Simulation summary

* initially clean amorphous Al₂O₃ after adsorption of 5.4 HF/nm², 1.11 nm² slab cell: r²SCAN+rVV10 (remark: a rebuilt layer, which a real surface needn't reach; one patch of a glass that a learned potential made; the slab may be too thin) mean net atomic charge (Bader) of added F with 2 Al neighbors -0.92 e, mean bonded F-Al interatomic distance, added F attached to 2 Al 1.955 Å
* InGaZnO₄ in the amorphous phase, 18 O atoms (those within 4 Å of the defect) at an O vacancy holding one H (charge -1; as H on metal; the missing O was bonded to 3 In and 1 Zn; nearest metals Zn at 1.5 Å, Zn at 1.7 Å, Zn at 1.8 Å, Zn at 2.4 Å and Zn at 3.2 Å): DFT-r2SCAN (remark: not checked against measurements; a learned potential made the glass; metals trap two of the electrons, and in HSE06 such forms are almost never as stable as charge +1; includes a lasting rearrangement of the glass; without the cell's charged background, about 0.2 eV higher per unit of positive charge) average initial-state O 1s BE shift vs. the same atoms in the defect-free cell -0.03 eV
* an adlayer of atomic P on Co/Si-terminated CoSi2(110), 1.21 nm² cell: RPBE//rev-vdW-DF2 (remark: not checked against measurements; the surface itself rearranges) average formation energy per adsorbate with respect to PH₃ and H₂ gases, 16.5 adsorbates/nm² -0.04 eV
* clean Ru(0001), band of the symmetric C-H stretch of CH3 bonded to C (one mode per cell) at the reacting site after the step EtSH → SEt* + H* (EtSH dissociates at a bond to H), 1.0 nm² per periodic cell: rev-vdW-DF2 (remark: the product may have lower forms) bond length averaged over the stretching bonds 1.102 Å
* gas-phase reaction SiCl(CH3)3 + Si(OH)3(Si(OH)3) → Si(CH3)3(Si(OH)3) + SiCl(OH)3, second reactant: a molecular model of an oxygen vacancy, which is an Si-Si bond; surface modeled: silica: CCSD(T)//ωB97X-D3(BJ) (remark: not checked against measurements) molar reaction enthalpy Δ_rH at T = 298 K 7.5 kJ mol⁻¹
* alpha-quartz silicon(IV) oxide in P3₂21, Si-site Au, charge -2, spin 1/2, about C1 symmetry, nucleus: Au with 4 O at 1.97 to 2.38 Å, part of the defect and with the most spin: r²SCAN on HSE06 geometries Voronoi spin population of the atom 0.566 electrons
* the gas-phase dissociation Mo(CO)2(PF3) → Mo(CO)(PF3) + CO: PBE0-D3(BJ)//ωB97X-D3(BJ) (remark: not checked against measurements; a ground state's spin is unsure) dissociation energy at 0 K 2.81 eV
* zinc-blende Ge₀.₅Si₀.₅, Si-site K: DFT-HSE06 (remark: a charge may not be stable; a further charge may be stable) lowest stable charge state -1 e